Computed values

Crystal  Space group  Functional  Nearest neighbours (Pu–O) [Å]  Nearest neighbours (Pu–F) [Å]  Nearest neighbours (Rb–F) [Å]
Rb2PuO2F4  C2/m  r²SCAN  1.77  2.20  2.86